First-principles data

Cs4GaVCl12 [R-3m] / SevenNet-0 (machine-learned potential) / lowest optical phonon frequency at Γ (imaginary shown as negative) 16.23 1/cm
LaTiAsO6 [P312] / GGA-PBE / lowest optical phonon frequency at Γ (imaginary shown as negative) 103.1 1/cm / average high-frequency dielectric constant 4.698 / long-wavelength index of refraction (isotropic average) 2.167 / birefringence (n_e − n_o) -0.204
La₆HgInC₂ [No. 123] / SevenNet-0 (machine-learned potential) / lowest optical phonon frequency at Γ (imaginary shown as negative) 32.28 1/cm
LaAuAl [No. 194] / SevenNet-l3i5 (machine-learned potential) / lowest optical phonon frequency at Γ (imaginary shown as negative) 43.43 1/cm
KYPt₂Bi₂ [No. 25] / PET-MAD-S 1.6 (machine-learned potential) / lowest optical phonon frequency at Γ (imaginary shown as negative) -27.76 1/cm
ordered W₀.₅Mo₀.₅Si₂ [No. 65], +3% biaxial strain in (100), no Poisson relaxation / LDA / lowest optical phonon frequency at Γ (imaginary shown as negative) 163.4 1/cm
Cs₂Zn₃GeAs₄ [No. 21] / PET-OMat-S (machine-learned potential) / lowest optical phonon frequency at Γ (imaginary shown as negative) 40.69 1/cm
SnSi7 [Pmm2] / LDA / lowest optical phonon frequency at Γ (imaginary shown as negative) 82.38 1/cm
HfZrN [Cmmm], +2% uniaxial strain along [010] / r²SCAN / lowest optical phonon frequency at Γ (imaginary shown as negative) 20.16 1/cm
ordered Ge₀.₂₅Si₀.₇₅ [No. 10], +2.4% biaxial strain in (001), no Poisson relaxation / GGA-PBEsol / lowest optical phonon frequency at Γ (imaginary shown as negative) 76.91 1/cm
Na₃PO₄ [No. 121], cell parameters taken from Na₃VO₄ / r²SCAN / lowest optical phonon frequency at Γ (imaginary shown as negative) 140.0 1/cm
WS₂ [No. 194], (0001)-plane biaxial strain: -0.5% / PBE+D3(BJ) / lowest optical phonon frequency at Γ (imaginary shown as negative) 30.52 1/cm / average high-frequency dielectric constant 11.57 [observed: unstrained WS2 (3R, R3m): electronic permittivity = 6.8 (along c, 77 K, derived from reflectance at 0.83 um, liquid-nitrogen temperature)]
Ga₄Al₂N₃Sb₃ [No. 8] / PET-MAD-S 1.6 (machine-learned potential) / lowest optical phonon frequency at Γ (imaginary shown as negative) -51.13 1/cm
MoAl₂ [No. 123], (001)-plane biaxial strain: -1.5% / r²SCAN / lowest optical phonon frequency at Γ (imaginary shown as negative) 161.5 1/cm
Sc₄N₃F₃ [No. 5] / PET-MAD-S 1.6 (machine-learned potential) / lowest optical phonon frequency at Γ (imaginary shown as negative) 140.1 1/cm
Na₃Hg [No. 225], 6 GPa / PET-OMat-S (machine-learned potential) / lowest optical phonon frequency at Γ (imaginary shown as negative) 104.3 1/cm
Pb₂SbNbO₆ [No. 25] / MACE-MPA-0 (machine-learned potential) / lowest optical phonon frequency at Γ (imaginary shown as negative) -123.5 1/cm
CdMg4SSe4 [Imm2] / r2SCAN+D3(BJ) / lowest optical phonon frequency at Γ (imaginary shown as negative) 44.36 1/cm / average high-frequency dielectric constant 4.476 / long-wavelength index of refraction (isotropic average) 2.116
HfSn₃O₈ [No. 47], (010)-plane biaxial strain: +3% / GGA-PBEsol / lowest optical phonon frequency at Γ (imaginary shown as negative) 63.06 1/cm
GaP, nanosheet / PW91 / lowest optical phonon frequency at Γ (imaginary shown as negative) -102.8 1/cm
LiPdGa₂ [No. 225] / GGA-PBEsol / lowest optical phonon frequency at Γ (imaginary shown as negative) 147.4 1/cm
ordered Ga₀.₂₅In₀.₇₅N [No. 215] / PET-OMat-S (machine-learned potential) / lowest optical phonon frequency at Γ (imaginary shown as negative) 118.8 1/cm
Hf2ZrSe6 [P-31m] / PET-MAD-S 1.6+D3(BJ) (machine-learned potential) / lowest optical phonon frequency at Γ (imaginary shown as negative) 59.85 1/cm
MgTiAgTl [No. 216], cell parameters taken from MgHfAgTl / GGA-PBEsol / lowest optical phonon frequency at Γ (imaginary shown as negative) 85.32 1/cm